Simulation summary

LaCo₁₂B₆ (R3̄m), hydrogen interstitial (Hᵢ) / r2SCAN / binding energy Eb of one inserted H atom: 0.11 eV / V(host + one H atom) − V(host): 2.0 Å³ / difference in total cell magnetic moment (with minus without one interstitial H atom): -0.21 Bohr magnetons / decrease in total magnetic moment on adding one H atom: 0.21 Bohr magnetons
HoNi4In (P63mc) / r2SCAN / formation energy per atom: -0.38 eV/atom